Computed values

| Compound | Space group | System | Method | Remark | Magnetic moment [μB per atom] |
|---|---|---|---|---|---|
| Co4Pd3Ni3 | P3m1 | +2% uniaxial strain along [11-20], other dimensions held | BEEF-vdW | - | 0.99 |
| RbCuAlF6 | P312 | - | LDA | - | 0.11 |
| hexagonal diiron silicide | P-62m, #189 | at 3 GPa | r²SCAN | - | 1.50 |
| FeNi4Zn2Sn | P4/mmm | - | PBEsol | not the ground state | 0.43 |